Computed values

Within RPBE//rev-vdW-DF2, SiH$_2$I on (CH$_3$)$_3$CN-precovered (2.4 nm⁻²) Si-terminated tetragonal MoSi$_2$(112) (surface cell area 1.65 nm²) (remark: the same calculation in rev-vdW-DF2 missed its lab check on clean surfaces) is found to have a reaction energy to form it from the gases SiH$_4$, HI and H$_2$ of -0.07 eV. Within HISS, the Al-for-Si substitution in the near-interface region of SiO$_2$ on polar-oriented 4H-SiC (1.4 Å into the 4H-SiC from interface 2, the C face, (000-1), of 4H-SiC against SiO2, at a site bonded to 4 C, Fermi level at the VBM of 4H-SiC, against fcc Al and Si) (remark: one site in one model; includes a wider rearrangement of the stack; a hybrid's energy for a metal is a doubtful reference; not checked against measurements) is found to have a defect formation energy in charge state +1 of 2.52 eV. Me-amd adsorbed on Al/Cu-terminated θ-CuAl2(101) (Me-amd: N,N'-dimethylacetamidinate) was studied in r2SCAN+rVV10//rev-vdW-DF2 (remark: the same calculation in rev-vdW-DF2 missed its lab check), where its reaction energy to form it from the gases CH$_4$, NH$_3$ and H$_2$ equals 3.35 eV. Within HISS, In_Hf near the a-HfO$_2$/a-In$_3$GaZn$_2$O$_8$ interface (located 1.2 Å from interface 1 within amorphous HfO$_2$, 6 O nearest neighbours, E$_F$ at VBM(a-In$_3$GaZn$_2$O$_8$), μ referenced to tetragonal In, hcp Hf) (remark: one site in one model; a hybrid's energy for a metal is a doubtful reference; not checked against measurements) is found to have a defect formation energy in charge state 0 of 8.43 eV and a defect formation energy in charge state -1 of 8.68 eV. Within HISS, O_i near the interfaces of HfO$_2$ with a SiO$_2$ interlayer on Si(110) (1.1 Å into the amorphous HfO2 from interface 3, the second interface of SiO2 with HfO2, bonded to 3 Hf + 1 O at charge 0, bonded to 2 Hf at charge -2, Fermi level at the VBM of Si, against O2 molecules) (remark: one site in one model; not checked against measurements) is found to have a defect formation energy in charge state 0 of 1.21 eV and a defect formation energy in charge state -1 of 0.89 eV. Within DD-PBE0, interstitial O in amorphous In-Ga-Zn oxide (In:Ga:Zn = 2:1:1) (at a site where it rests at charge 0 as a peroxide ion, with O bonded to Zn at 2.06 Å, In at 2.18 Å, In at 2.40 Å, and O bonded to In at 2.16 Å, In at 2.19 Å, Zn at 2.28 Å, Fermi level at the conduction band minimum, against ½O2) (remark: a learned potential made the glass; not checked against measurements, and a related check on crystals missed; one site in one model; a lower form exists) is found to have a formation energy in charge state -2 of -1.34 eV. RuF on Al/Ru-terminated RuAl(110) was studied in optB88-vdW//rev-vdW-DF2 (remark: the same calculation in rev-vdW-DF2 missed its lab check), where its ΔE$_f$ (vs. Ru(s), HF(g), H$_2$(g)) equals 0.31 eV. Within rev-vdW-DF2, SiH3SiH2 adsorbed on Ni-terminated δ-Ni2Si(100) (axes b < a < c) precovered with 5.7 CO per nm² (1.05 nm² cell) (remark: this method missed its lab check on clean surfaces; the layer rearranges into a higher form than its reference, and a lower one may exist) is found to have a reaction energy of formation from gaseous SiH$_4$ and gaseous H$_2$ of -1.46 eV. SiH2CH3 adsorbed on Si-terminated tetragonal WSi2(112) precovered with 12.9 O per nm² (1.24 nm² cell) was studied in rev-vdW-DF2 (remark: this method missed its lab check on clean surfaces; the surface itself rearranges; may include a further rebuilding of the surface), where its reaction energy to form it from the gases CH$_4$, SiH$_4$ and H$_2$ equals -0.06 eV. Within HISS, V_As close to the interface of Al$_2$O$_3$ and As-terminated GaAs(001) (0.7 Å into the GaAs from interface 1, the upper As-terminated (001) face of GaAs against Al2O3, at a site bonded to 2 Al + 2 Ga, Fermi level at the VBM of GaAs, against grey As) (remark: one site in one model; the carrier is trapped on other atoms nearby; not checked against measurements) is found to have a defect formation energy in charge state -2 of 5.56 eV. vacant O site in amorphous SnO$_2$ (site-averaged, Fermi level at the conduction band minimum (n-type limit), ½O$_2$ reference) was studied in hybrid DFT (HSE06) (remark: a learned potential made the glass; not checked against measurements), where its formation energy in charge state +2 equals 1.57 eV. CHOH adsorbed on Rh(100) was studied in rev-vdW-DF2 (remark: this method missed its lab check), where its reaction energy to form it from the gases CH$_4$, H$_2$O and H$_2$ equals 0.92 eV. Within DFT (r2SCAN), chlorine interstitial near the heterointerface of an amorphous SiO$_2$ film on amorphous InGaZnO$_4$ (z = 0.1 Å into a-InGaZnO$_4$ (z = 0 at interface 2), nearest bonded atoms 1 O at q = +1, 1 In and 1 Si at q = -1, ε$_F$ = ε$_{VBM}$ of a-InGaZnO$_4$, μ set by molecular Cl$_2$) (remark: one site in one model; not checked against measurements) is found to have a defect formation energy in charge state +1 of 0.38 eV, a defect formation energy in charge state 0 of 1.31 eV and a defect formation energy in charge state -1 of 1.53 eV. Ru/Si-terminated CsCl-type RuSi(110) precovered with 14.4 Si per nm², with CCHCHCHC adsorbed (surface cell area 0.97 nm²) was studied in optB88-vdW//rev-vdW-DF2 (remark: the same calculation in rev-vdW-DF2 missed its lab check on clean surfaces; the surface itself rearranges), where its reaction energy of formation from gaseous CH$_4$ and gaseous H$_2$ equals 5.34 eV and its change in adsorption energy relative to the clean surface (positive = weaker binding) equals -1.18 eV. In-vacancy defect near the interface between Al$_2$O$_3$ and In$_{0.5}$Ga$_{0.5}$As(110) (2.6 Å into the In0.5Ga0.5As from interface 2, the lower (110) face of In0.5Ga0.5As against Al2O3, at a site bonded to 4 As, Fermi level at the VBM of In0.5Ga0.5As, against tetragonal In) was studied in hybrid DFT (HSE06) (remark: one site in one model; includes a wider rearrangement of the stack; the defect moves or rebonds away from this site; not converged with the cell's size; an unsure charge correction; a hybrid's energy for a metal is a doubtful reference; not checked against measurements), where its defect formation energy in charge state -1 equals 1.12 eV. CH$_3$CH$_2$O/Pt(111) was studied in rev-vdW-DF2 (remark: this method missed its lab check), where its reaction energy to form it from the gases CH$_4$, H$_2$O and H$_2$ equals 1.89 eV. an O vacancy near the interface of orthorhombic Hf0.5Zr0.5O2(100) on amorphous SiO2 (0.7 Å into the orthorhombic Hf0.5Zr0.5O2 from interface 1, at a site bonded to 1 Hf + 1 Zr, Fermi level at the VBM of orthorhombic Hf0.5Zr0.5O2, against O2 molecules) was studied in HISS (remark: one site in one model; a lower state of another sort isn't counted; not checked against measurements), where its defect formation energy in charge state +2 equals -3.83 eV. interstitial C near the interface of amorphous HfO2 on amorphous InGaZn4O7 (1.7 Å into the amorphous InGaZn4O7 from interface 2, bonded to 3 O at charge +4, bonded to 2 O + 1 Zn at charge +2, Fermi level at the VBM of amorphous InGaZn4O7, against graphite) was studied in DFT (r2SCAN) (remark: one site in one model; not checked against measurements), where its defect formation energy in charge state +2 equals -1.06 eV. Within rev-vdW-DF2, Ni(cyclo[C(CHCH3)CHCHCHCH]) adsorbed on Ni/Si-terminated NiSi(010) (axes b < a < c) (remark: this method missed its lab check; a bond is so stretched that an adsorbate may be little more than its pieces) is found to have a ΔE$_f$ (vs. Ni(s), CH$_4$(g), H$_2$(g)) of 5.06 eV. Within optB88-vdW//rev-vdW-DF2, CCHCHC on N/Ir(111) at an N precoverage of 3.9 atoms/nm² (surface cell area 1.03 nm²) (remark: the same calculation in rev-vdW-DF2 missed its lab check on clean surfaces) is found to have a reaction energy of formation from gaseous CH$_4$ and gaseous H$_2$ of 4.90 eV and a change in adsorption energy relative to the clean surface (positive = weaker binding) of 0.91 eV. Within rev-vdW-DF2, Ti(CH3)Cp adsorbed on Si/Ti-terminated C54-TiSi2(131) (axes a < b < c) (remark: this method missed its lab check) is found to have a ΔE$_f$ (vs. Ti(s), CH$_4$(g), H$_2$(g)) of 2.91 eV. a vacant Al site close to the coherent, pseudomorphic Al$_{0.25}$Ga$_{0.75}$N/GaN(0001) interface (1.0 Å into the Al0.25Ga0.75N from interface 2, the N face, (000-1), of GaN against Al0.25Ga0.75N, at a site bonded to 4 N, Fermi level at the VBM of GaN, against fcc Al) was studied in DFT (r2SCAN) (remark: one site in one model; the defect moves or rebonds away from this site; not checked against measurements), where its defect formation energy in charge state +4 equals 9.52 eV, its defect formation energy in charge state +3 equals 9.04 eV and its defect formation energy in charge state +2 equals 9.41 eV. Within optB88-vdW//rev-vdW-DF2, Hf(HN(CH3)2)(N(CH3)2)(NH2) adsorbed on Hf/N-terminated HfN(100) (remark: the same calculation in rev-vdW-DF2 missed its lab check) is found to have a formation energy taking Hf(s), CH$_4$(g), NH$_3$(g) and H$_2$(g) as the reference states of -0.15 eV. an O vacancy near the Al$_2$O$_3$/In-terminated InP(001) interface (0.7 Å into the amorphous Al2O3 from interface 2, the lower cation-terminated (001) face of InP against Al2O3, at a site bonded to 2 Al + 1 In, Fermi level at the VBM of InP, against O2 molecules) was studied in HISS (remark: one site in one model; not checked against measurements), where its defect formation energy in charge state +1 equals 4.99 eV and its defect formation energy in charge state 0 equals 5.18 eV. Within HISS, Si$_2$N$_2$O/Si(001) interface with a nearby nitrogen vacancy (3.3 Å from interface 1 on the amorphous Si$_2$N$_2$O side, bonded to 3 Si atoms, E$_F$ at the valence-band top of Si, relative to molecular N$_2$) (remark: one site in one model; not checked against measurements) is found to have a defect formation energy in charge state +1 of 4.11 eV, a defect formation energy in charge state 0 of 4.85 eV and a defect formation energy in charge state -1 of 6.23 eV. Within hybrid DFT (HSE06), an As vacancy near the Al$_2$O$_3$/In-terminated InAs(001) interface (5.1 Å into the InAs from interface 1, the upper cation-terminated (001) face of InAs against Al2O3, at a site bonded to 4 In, Fermi level at the VBM of InAs, against grey As) (remark: one site in one model; the defect moves or rebonds away from this site; not checked against measurements) is found to have a defect formation energy in charge state -3 of 5.71 eV. Within HISS, oxygen interstitial near the heterointerface of an amorphous Al$_2$O$_3$ film on amorphous InGa$_3$Zn$_2$O$_8$ (z = 6.9 Å into a-InGa$_3$Zn$_2$O$_8$ (z = 0 at interface 2), nearest bonded atoms 2 O at q = +2, 1 Ga and 2 In at q = -2, ε$_F$ = ε$_{VBM}$ of a-InGa$_3$Zn$_2$O$_8$, μ set by molecular O$_2$) (remark: one site in one model; includes a wider rearrangement of the stack; the defect moves or rebonds away from this site; its depth differs with its charge; not checked against measurements) is found to have a defect formation energy in charge state -2 of 5.57 eV. Within HISS, interstitial F in amorphous Ga-Zn oxide (Ga:Zn = 2:1) (at a site where it rests at charge -1 as a fluoride ion, with F bonded to Zn at 1.87 Å, Zn at 2.02 Å, Fermi level at the conduction band minimum, against ½F2) (remark: a learned potential made the glass; not checked against measurements; one site in one model; includes a lasting rearrangement of the glass) is found to have a formation energy in charge state -1 of -5.27 eV. an O vacancy in the near-interface region of crystalline monoclinic ZrO$_2$(001) on amorphous SiO$_2$ (0.5 Å into the monoclinic ZrO2 from interface 2, at a site bonded to 1 Si + 2 Zr, Fermi level at the VBM of monoclinic ZrO2, against O2 molecules) was studied in DFT (r2SCAN) (remark: one site in one model; not checked against measurements), where its defect formation energy in charge state +1 equals 3.19 eV and its defect formation energy in charge state 0 equals 5.95 eV. interstitial O near the interface of SiO$_2$ on Si$_{0.75}$Ge$_{0.25}$(001) strained to Si (2.4 Å into the amorphous SiO2 from interface 1, bonded to 2 Si at charge 0, bonded to 2 Si at charge -2, Fermi level at the VBM of Si0.75Ge0.25, against O2 molecules) was studied in HISS (remark: one site in one model; the defect moves or rebonds away from this site; not checked against measurements), where its defect formation energy in charge state 0 equals 1.25 eV. Within DFT (r2SCAN), F on O's site in amorphous In-Ga-Zn oxide (In:Ga:Zn = 5:1:6) (at an O site originally bonded to Ga at 1.84 Å, In at 2.06 Å, In at 2.16 Å, Fermi level at the conduction band minimum, against ½F2 and ½O2) (remark: a learned potential made the glass; not checked against measurements; one site in one model; includes a lasting rearrangement of the glass) is found to have a formation energy in charge state +1 of -1.38 eV. SiCl adsorbed on the Si-terminated Mo$_3$Si(110) surface pre-covered by 14.8 F nm⁻² (surface cell area 1.35 nm²) was studied in optB88-vdW//rev-vdW-DF2 (remark: the same calculation in rev-vdW-DF2 missed its lab check on clean surfaces; the surface itself rearranges; the layer rearranges into a higher form than its reference, and a lower one may exist; the layer has a lower arrangement that the search missed; may include a further rebuilding of the surface), where its reaction energy to form it from the gases SiH$_4$, HCl and H$_2$ equals -0.74 eV.